DFT results

Within DFT (r2SCAN), the Sn₂Pb₅Se₇ (010) surface (space group C2/m, #12) (13.4 Å thick) is found to have an EA of 3.59 eV.
the Zn₂CaP₂ (101̄1) surface (space group P3̄m1, #164) (12.3 Å thick) was studied in vdW-DF2, where its EA equals 4.00 eV.
the TiZnBaSe₄ (100) surface (space group P4/nbm, #125) (16.3 Å thick) was studied in HISS, where its EA equals 3.71 eV.
Within EV93, the BeLiAs (112̄0) surface (space group P6₃mc, #186) (5.8 Å thick) is found to have an EA of 3.52 eV.
the In₅P₂As₃ (100) surface (space group C2, #5) (9.5 Å thick) was studied in hybrid DFT (HSE06), where its EA equals 3.45 eV.
Within HISS+SOC, the (010) surface of GaNbO4 (space group P2/c) (11.1 Å film) is found to have an EA of 4.04 eV.
The (100) surface of NiSeO3 (space group Pnma) (8.8 Å film) was studied in DFT (PBEsol) (remark: not the ground state), where its EA equals 6.12 eV.
Within rev-vdW-DF2, a 2D slab of BiSc₂SbTe₆ (space group Cm, #8) (layer count 1) (remark: doubtful) is found to have an EA of 4.53 eV.